Calculated properties

Crystal & Symmetry & Method & Result \\
\hline
La$_{4}$PtAl$_{12}$ & Im$\bar{3}$m, No. 229 & r2SCAN & plasma frequency 2.87 eV; √⟨v_F²⟩ 5.27 ×10⁵ m/s; figure of merit ρ$_{0λ}$ 34.0 ×10⁻¹⁶ Ω m² \\
SrNi$_{2}$(PO$_{4}$)$_{2}$·2H$_{2}$O & C2/m, No. 12 & r2SCAN+U & hole effective mass along b 3.1 m_e; m*$_{h}$ (14° off [10$\bar{1}$]) 4.5 m_e; m*$_{h}$ (2° off [101]) 8.7 m_e \\
C38H30Ge2O2Pt & P-1 & r2SCAN+rVV10 & electron occupation of the 5d subshell per platinum atom 8.7; barycentre of the filled part of the Pt 5d band referenced to the valence band edge E$_{v}$ -3.28 eV; electron occupation of the 4s subshell per germanium atom 1.1; barycentre of the filled part of the Ge 4s band referenced to the valence band edge E$_{v}$ -8.25 eV; electron occupation of the 4p subshell per germanium atom 2.1; barycentre of the filled part of the Ge 4p band referenced to the valence band edge E$_{v}$ -2.77 eV \\
Sr2Ir2GaSn3 & Cm & r2SCAN & plasma frequency 3.92 eV; √⟨v_F²⟩ 5.44 ×10⁵ m/s; figure of merit ρ$_{0λ}$ 18.6 ×10⁻¹⁶ Ω m²; plasma frequency along the direction where it is lowest 2.99 eV; maximum Drude plasma frequency 4.82 eV; resistivity × MFP along the best axis 12.8 ×10⁻¹⁶ Ω m² \\
Hg(AsF$_{6}$)F & P2$_{1}$/c, No. 14 & r2SCAN+rVV10 shifted to the HSE06 gap & absorption threshold for vertical transitions at α = 1 μm⁻¹ 5.35 eV; theoretical energy difference ΔE (absorption onset minus band gap) 0.76 eV; absorption threshold for vertical transitions at α = 10 μm⁻¹ 6.15 eV; 589 nm absorption coefficient due to k-conserving transitions 0.00 per μm; η$_{max}$ of an ideal 0.5 μm thick solar cell (direct transitions only) 0.0 % \\
CoNi$_{3}$ & Imm2, No. 44 & r2SCAN & mean atomic volume 10.6 A^3/atom \\
SrMg$_{5}$Ni$_{2}$ & Immm, No. 71 & r2SCAN & formation enthalpy -0.04 eV/atom \\
Mn3GeO4 & Pmn21 & r2SCAN+U & electron occupation of the 2p subshell per oxygen atom 5.2; barycentre of the filled part of the O 2p band referenced to the valence band edge E$_{v}$ -4.20 eV \\
YMn5Al7 & Cm & r2SCAN & elastic stiffness C44 67.0 GPa; elastic stiffness C55 76.0 GPa; elastic stiffness C66 59.3 GPa; elastic stiffness C15 21.4 GPa; elastic stiffness C25 -10.5 GPa; elastic stiffness C35 7.0 GPa \\
NiIr$_{2}$ & Cm, No. 8 & r2SCAN & μ$_{0M}$ 0.45 T; degree of spin polarisation at the Fermi energy -22 % \\
ZrPtZn$_{11}$ & C2/m, No. 12 & r2SCAN & elastic stiffness C46 3.6 GPa \\
Sr$_{2}$Zn(SeO$_{3}$)$_{3}$ & P$\bar{1}$, No. 2 & r2SCAN & effective mass of electrons at an angle of 3° to the crystallographic a axis 2.6 m_e; electron effective mass m* along a direction tilted 6° from the reciprocal axis b* 4.3 m_e; electron effective mass in a direction tilted 19 degrees from the c axis 11 m_e \\
MgGaCrO$_{4}$ & P4$_{1}$22, No. 91 & r2SCAN+U & energy separation to the next valence band of the same spin 0.00 eV \\
Zn$_{2}$Sn$_{3}$O$_{8}$ & C2/m, No. 12 & r2SCAN & hole effective mass along b 1.0 m_e; hole effective mass m$_{h}$* at 3° from [100] 3.1 m_e \\
TiV$_{2}$O$_{6}$ & Cm, No. 8 & r2SCAN+U & energy separation to the next valence band of the same spin 0.51 eV \\
K$_{2}$Na$_{3}$TlO$_{4}$ & Pnnm, No. 58 & r2SCAN shifted to the HSE06 gap & refractive index extrapolated to infinite wavelength 1.80; ε$_{inf}$ 3.25; index of refraction at 589 nm 1.90; optical birefringence (λ → ∞) 0.037; Δn(589 nm) 0.031; reciprocal dispersive power 7.7 \\